First-principles data

| Compound | Symmetry | Case | Method | DOS within ~0.2 eV of EF [states/eV per atom] | Spin polarization near EF [%] | Maximum spin magnetic moment on a single atom [Bohr magnetons] |
|---|---|---|---|---|---|---|
| CoCu | P-6m2, No. 187 | (11-20)-oriented surface, 8.7 Å slab | r²SCAN | 0.580 | -37.02 | 2.075 |